HLE17 gives 1T-CrSe2 a magnetic moment of 0.76 Bohr magnetons per atom.